{"formula": "substrate-free film of 4 cation layers cut parallel to (110) from crystalline TiO2 of the α-PbO2 structure type (Pbcn)", "case": "reference cell for hkl: 4.5 × 5.5 × 4.9 Å, adsorbate loading per face: 2 H2O per 35 Å²", "xc": "PBEsol on r²SCAN+rVV10 geometries", "remark": "not checked against measurements; these methods wrongly put other TiO2 phases below rutile", "energy relative to the bulk rutile (P42/mnm) phase and free H2O at 0 K [meV per cation]": -86.4, "energy of the crystal that it was cut from relative to the bulk rutile (P42/mnm) phase [meV per cation]": -23.0}
{"formula": "isolated slab of 10 cation layers cleaved from bulk rutile GeO2 (P42/mnm) along the (001) plane", "case": "2 by 2 cell, each surface having taken up 4 H2O for every 78 Å²", "xc": "r²SCAN+rVV10", "remark": "not checked against measurements", "energy relative to the bulk rutile (P42/mnm) phase and free H2O at 0 K [meV per cation]": 160.3}